Calculated properties

According to transition-state theory on r2SCAN+rVV10, the reaction N-H* + N-TiCl3* → (N)2TiCl2* + HCl (later ligand exchange; following N-H* + TiCl4 → N-TiCl3* + HCl; the grafted Ti is bonded to one N and two NH of the surface) on TiN(111), with a full layer of NH in the places of the next N (0.93 nm² slab cell) (remark: this method missed its lab check on barriers; the products lie above the transition state) has a log k (base 10, s⁻¹) relative to an intermediate as the starting state, T = 100 °C of 5.6, a log k (base 10, s⁻¹) relative to an intermediate as the starting state, T = 200 °C of 7.1, a log k (base 10, s⁻¹) relative to an intermediate as the starting state, T = 300 °C of 8.1 and a log k (base 10, s⁻¹) relative to an intermediate as the starting state, T = 400 °C of 8.8.